First-principles data

When Cs3LaI6 (space group P4_2/m) is calculated with r2SCAN and r2SCAN+rVV10, the static relative permittivity is 8.0.

When SrMn2F6 (space group C2/m) is calculated with r2SCAN+U and HSE06, the static relative permittivity is 7.7.

When BaFe2(PO4)2 (space group P1) is calculated with r2SCAN+U and HSE06, the static relative permittivity is 10.0.

When BaFe(BO3)2 (space group P-1) is calculated with r2SCAN+U and HSE06, the static relative permittivity is 15.2.

We ran r2SCAN+rVV10 and HSE06 on MnC12N4H8Se2Cl2 (space group P-1) and found that its static relative permittivity is 4.7.

We ran r2SCAN on LiInF4 (space group Pbcn) and found that its static relative permittivity is 7.9.

We ran r2SCAN+U+rVV10 and HSE06 on V(BF4)2 (space group C2/m) and found that its static relative permittivity is 3.4.

When Y2CuO4 (space group Cmce) is calculated with r2SCAN and HSE06, the static relative permittivity is 14.3.

When Ba2OSe (space group P4/nmm) is calculated with r2SCAN and r2SCAN+rVV10, the static relative permittivity is 18.4.

We ran r2SCAN on LaMg2NbN4 (space group Pmn2_1) and found that its static relative permittivity is 13.7.

We ran r2SCAN+rVV10 and HSE06 on ZnMnGa4Se8 (space group P-4) and found that its static relative permittivity is 9.3.

When La3SiN4F (space group Pnma) is calculated with r2SCAN, the static relative permittivity is 29.7.

We ran r2SCAN on Be2Si2AsP3 (space group C2) and found that its static relative permittivity is 10.1.

When BaZnSe2 (space group Pnma) is calculated with r2SCAN and r2SCAN+rVV10, the static relative permittivity is 11.8.

When TmAgSe2 (space group P2_12_12_1) is calculated with r2SCAN, the static relative permittivity is 16.4.

When CaSeO4 (space group Cmce) is calculated with r2SCAN, the static relative permittivity is 7.3.